Crystal; Space group; System; Theory; Remark; Result
Zn3V2O8; Cmce; As substituting for Zn (site 1 of 2), 1 in 6; r2SCAN+D3(BJ); -; "total spin moment ms of the cell 1 μB; highest spin magnetic moment among all atomic sites 0.743 μB"
SnSi3CGe3; R3m; Ga-on-Sn substitution, substitution level 1/4; MS1; -; density of states N(E) averaged over approximately EF ± 0.4 eV 0.114 states/eV per atom
Ca2HfTaN4; P2/m; C-on-N substitution (next to 3 Ca, 2 Hf and 1 Ta), substitution level 1/16; PBEsol; -; density of states N(E) averaged over approximately EF ± 0.4 eV 0.164 states/eV per atom
Zr6TiBi2; P-62m; -; HSE06; -; "density of states N(E) averaged over approximately EF ± 0.4 eV 0.545 states/eV per atom; isotropic shear modulus μ (Hill approximation) 46.78 GPa; Hill Young's modulus EH 121.3 GPa; elastic tensor component C11 167.4 GPa; elastic tensor component C12 82.01 GPa; elastic tensor component C13 77.36 GPa"
MnCoAlB2(010) slab; Amm2; 8.7 Å thick; HSEsol; -; computed energy band gap 0.00 eV
HfSn2GeO8; Cmmm; (100) surface, 9.9 Å film; r²SCAN; -; electron affinity χ 5.54 eV
NiAuIn4; P4/mmm; neutral missing In atom, 24 atoms/cell; AM05; -; density of states N(E) averaged over approximately EF ± 0.4 eV 0.419 states/eV per atom
Pt3Ag2; R-3m; neutral missing Ag atom, 35-atom supercell, Pt-rich conditions; PET-OMat-S (machine-learned potential); -; formation energy 0.74 eV
TiPt4Se10; P-3m1; Ga substituting for Pt (site 1 of 2), 1 in 12; rVV10; -; substitutional energy -0.20 eV
Ca3Cu7Zn2; C2/m; neutral Cu vacancy (7-fold site), 36-atom cell, from the pure elements; r2SCAN+D4; doubtful: it includes the strain energy of another functional's geometry; formation energy 0.97 eV
BeHg3Te4; P-43m; -; r2SCAN+D4; -; "computed max. energy gap near EF 0.457 eV; computed highest occupied to lowest unoccupied eigenvalue gap 0.457 eV"
ZnSiN2; I-42d; Li substituting for Zn, 1 in 8; r²SCAN; -; "total spin moment ms of the cell 1 μB; highest spin magnetic moment among all atomic sites 0.141 μB"
Y3Ir(010) slab; Pnma; 9.2 Å thick; optPBE-vdW; -; density of states N(E) averaged over approximately EF ± 0.2 eV 1.365 states/eV per atom
PtTa2S6; C2/m; two-dimensional structure, 1L; r²SCAN; -; density of states N(E) averaged over approximately EF ± 0.2 eV 0.112 states/eV per atom
SrFe2P2; I4/mmm; (101) surface, 10.7 Å film; PBEsol; -; "⟨dNN⟩ 2.347 Å; distance between the top and bottom atomic planes of the slab 9.684 Å; shortest interatomic distance 2.143 Å"
Mn2IrN; P-6m2; -; r²SCAN; doubtful: a missing or small moment may come from starting with too little spin, or none; "⟨dNN⟩ 2.113 Å; shortest interatomic distance 1.955 Å"
Sr2Ta2O7; C2/m; -; MACE-MPA-0 (machine-learned potential); -; "isotropic shear modulus μ (Hill approximation) 21.69 GPa; Hill Young's modulus EH 59.33 GPa; ν (Hill average) 0.368; longitudinal wave velocity of the polycrystalline aggregate 4.406 km/s; polycrystalline shear wave velocity 2.014 km/s; Debye temperature from elastic constants 256.3 K"
Bi2Te3; -; neutral Bi vacancy (5-fold site) in a sheet, 30-atom cell; r2SCAN+D3(BJ); -; ionization potential 4.75 eV
FePt2(001) slab; I4_1/amd; 23.0 Å thick; PBEsol; -; E_vac − EF 5.24 eV
YRu2CP(100) slab; Cmcm; 3.7 Å thick; HSE03; -; density of states N(E) averaged over approximately EF ± 0.2 eV 0.355 states/eV per atom
SbSe2; C2/m; sheet, 1 layer; HSE06+D3; -; ionization potential 5.47 eV
Sc2In3AlN6; P31m; O-on-N substitution (next to 3 In and 1 Sc), 5.56% O doping; PBEsol; doubtful; extinction coefficient at 589 nm 0.062
TiTe4(110) slab; P4/mcc; 9.1 Å thick; WC; -; computed energy band gap 0.00 eV
SnGe5(001) slab; P2_1/m; hydrogen-terminated film, 10.1 Å thick; LDA; doubtful: it includes the strain energy of another functional's geometry; surface energy referenced to the bulk and molecular H2 0.280 J m-2
wurtzite MgSe; P63mc; Ag substituting for Mg, 1 in 24; WC; -; "total spin moment ms of the cell 1 μB; highest spin magnetic moment among all atomic sites 0.304 μB"
ordered PbSe0.75Te0.25(100) slab; Imm2; 15.5 Å thick; HSE06; doubtful: it includes the strain energy of another functional's geometry; surface energy γ 0.16 J m-2
LaRhAl2; -; (001)-cut slab, ~11 Å thick, indexed on the ordered crystal's axes, outermost Al replaced by Ga; HSE06; -; density of states N(E) averaged over approximately EF ± 0.2 eV 0.534 states/eV per atom
AmO2; Fm-3m; P-on-O substitution, substitution level 1/16; M06-SX; -; "total spin moment ms of the cell 39 μB; highest spin magnetic moment among all atomic sites 5.367 μB"
Zn6S3Se2Te; P3m1; -; vdW-DF2; -; "computed max. energy gap near EF 0.274 eV; computed highest occupied to lowest unoccupied eigenvalue gap 0.274 eV"
Ag2GeTe3; Cm; neutral Te antisite on the Ge site, 30-atom cell, chemical potentials of the pure elements; r²SCAN; doubtful: it includes the strain energy of another functional's geometry; formation energy 0.94 eV
ZrTiN(001) slab; C2/m; 9.9 Å thick; r²SCAN; -; computed energy band gap 0.00 eV
La2Rh2Pd(100) slab; P4/mbm; 3.7 Å thick; r²SCAN; -; surface energy γ 1.06 J m-2